First-principles data

1. CuYAsO (#129): DFT-r2SCAN ε2 at 3 eV excluding the intraband (Drude) term 3.1, ε2 at 5 eV excluding the intraband (Drude) term 8.1
2. Y2Sc2BiSb (yttrium scandium bismuth antimonide) (#107): r2SCAN+rVV10 ε2 at 0.5 eV excluding the intraband (Drude) term 17, ε2 at 0.75 eV excluding the intraband (Drude) term 13, ε2 at 1 eV excluding the intraband (Drude) term 20, ε2 at 1.25 eV excluding the intraband (Drude) term 17, ε2 at 1.5 eV excluding the intraband (Drude) term 12, ε2 at 2 eV excluding the intraband (Drude) term 7.7
3. SnZr2SiTe2 (#115): DFT-r2SCAN ε2 at 3 eV excluding the intraband (Drude) term 17, ε2 at 5 eV excluding the intraband (Drude) term 13
4. Ca-Zn-Ga compound Ca2Zn2Ga3 (#12): DFT-r2SCAN ε2 at 3 eV excluding the intraband (Drude) term 13, ε2 at 5 eV excluding the intraband (Drude) term 5.4
5. Hf-Rh-Pt-Ga compound HfRhPtGa (#119): DFT-r2SCAN ε2 at 3 eV excluding the intraband (Drude) term 17, ε2 at 5 eV excluding the intraband (Drude) term 13
6. Zr-Ta-Ru compound Zr5TaRu4 (#123): DFT-r2SCAN ε2 at 0.5 eV excluding the intraband (Drude) term 52, ε2 at 0.75 eV excluding the intraband (Drude) term 44, ε2 at 1 eV excluding the intraband (Drude) term 34, ε2 at 1.25 eV excluding the intraband (Drude) term 34, ε2 at 1.5 eV excluding the intraband (Drude) term 27, ε2 at 2 eV excluding the intraband (Drude) term 23
7. BaAg2GaSe4 (barium silver gallium selenide) (#23): r2SCAN+rVV10 ε2 at 3 eV excluding the intraband (Drude) term 3.9, ε2 at 5 eV excluding the intraband (Drude) term 6.7
8. Mg5InSn4 (P4/mmm): DFT-r2SCAN ε2 at 3 eV excluding the intraband (Drude) term 13, ε2 at 5 eV excluding the intraband (Drude) term 1.8